Calculated properties

Calculations on SrAuAs (strontium gold arsenide) [P$\bar{6}$m2, #187] with WC (remark: doubtful: it includes the strain energy of another functional's geometry) yield a formation energy of -1.0 eV/atom.
With AM05, we obtain for Sn substituting for Mg (next to 3 Mg, 3 Pd and 1 Zn) in Mg6Pd2Zn [P-3m1] (1 in 24) a density of states within about 0.4 eV of the Fermi level of 0.306 states/eV per atom.
With PBEsol+D3, we obtain for the neutral point defect Li$_\text{i}$ in M-carbon (C) (periodic cell with 32 atoms) a calculated widest gap near the Fermi level of 1.685 eV and a calculated gap between filled and empty levels of 0.024 eV. Measurements on undoped C (phase not stated) find a band gap of 5.5 eV (293 K, insulating carbon).
With MS1, we obtain for substitutional Si on the P site (SiP) in lacroixite (AlFNaO4P) (on 1 of 4 sublattice sites) a calculated widest gap near the Fermi level of 5.672 eV and a calculated gap between filled and empty levels of 0.756 eV.
Calculations on the neutral point defect V$_\text{Si}$ (site 1 of 3) in ordered Ge$_{0.4}$Si$_{0.6}$C [Imm2, #44] (periodic cell with 50 atoms) with r2SCAN meta-GGA yield a density of states within about 0.4 eV of the Fermi level of 0.150 states/eV per atom.
With optPBE-vdW, we obtain for the (001) surface of CoRuP2 [P21/m] (11.5 Å film) a work function of 5.3 eV.
Calculations on the point defect Hf$_\text{La}$ in LaLuO$_3$ (lanthanum lutetium oxide) [Pnma, #62] (on 1 of 8 sublattice sites) with GGA-PBEsol yield a net spin moment of the cell of 1 μB and a largest spin moment on one atom of 0.126 μB.
Calculations on a neutral C interstitial in BaCaMgZn [F-43m] (32-atom cell) with r2SCAN meta-GGA yield a density of states within about 0.4 eV of the Fermi level of 0.786 states/eV per atom.
With AM05, we obtain for the (11$\bar{2}$0) surface of NiAgF$_2$ (nickel silver fluoride) [R$\bar{3}$m, #166] (film 7.3 angstroms in thickness) a largest spin moment on one atom of 1.617 μB.
Calculations on CsBrF [I4/mmm, #139] with SevenNet-l3i5 (machine-learned potential) yield a shear modulus (Hill average) of 5.71 GPa, a Young's modulus (Hill average) of 14.95 GPa, an elastic constant C11 of 18.54 GPa, an elastic constant C12 of 7.36 GPa, an elastic constant C13 of 9.26 GPa and an elastic constant C33 of 34.66 GPa.
Calculations on a neutral Cu interstitial in CdHgSeTe [P3m1] (48-atom cell, from the pure elements) with PET-OMat-S (machine-learned potential) yield a formation energy of 0.8 eV.
Calculations on the (010) surface of FeBi$_2$SnO$_6$ (iron bismuth tin oxide) [P2$_1$/c, #14] (film 9.0 angstroms in thickness) with PBEsol+DMFT yield a largest lasting moment of a d shell in the paramagnet of 3.849 μB and a largest instantaneous moment of a d shell of 3.871 μB.
With HSE06 hybrid DFT, we obtain for a slab cut parallel to the (110) plane of Hf-Ru-Rh compound Hf$_5$RuRh$_4$ (approximately 9 Å thick, with Co on the outermost Rh sites) a density of states within about 0.2 eV of the Fermi level of 0.377 states/eV per atom.
Calculations on the (100) surface of Ag-Cu compound AgCu$_3$ [P4/nmm, #129] (film 6.8 angstroms in thickness) with r2SCAN meta-GGA yield a mean distance to the nearest neighbour of 2.493 Å, a distance between the film's outermost nuclei of 5.655 Å and a shortest distance between two atoms of 2.395 Å.
With rVV10, we obtain for the point defect Ba$_\text{Ti}$ in 1T-TiS$_2$ (with 11.1% barium) a density of states within about 0.4 eV of the Fermi level of 0.272 states/eV per atom.
With HSE06 hybrid DFT, we obtain for the (001) surface of ScAsSe [Pnma, #62] (film 18.1 angstroms in thickness) an ionization potential of 5.0 eV.